| crystal | case | theory | remark | ΔBE(O 1s) relative to the O mean in the defect-free film [eV] |
|---|---|---|---|---|
| amorphous InGaZnO<sub>4</sub> cooled from the melt at 3 K/ps | O atom (of a hydroxyl; neighbours Ga at 1.88 Å (which has 4 O), In at 2.18 Å (6 O); H at 0.997 Å; 1.0 Å from the defect) at interstitial H (charge +1; as a hydroxyl; nearest metals Ga at 2.3 Å, In at 2.5 Å, In at 2.8 Å, In at 3.1 Å and Zn at 3.2 Å) | HSE06 ΔSCF on r2SCAN geometries | a learned potential made the glass; without the cell's charged background, about 0.2 eV higher per unit of positive charge | 1.26 |